At the r2SCAN meta-GGA level, a pair of O atoms occupying interstitial sites in Mo (Im-3m, #229) (supercell, N_sites = 108) shows a O-O distance (in the most stable configuration found) of 2.30 Å.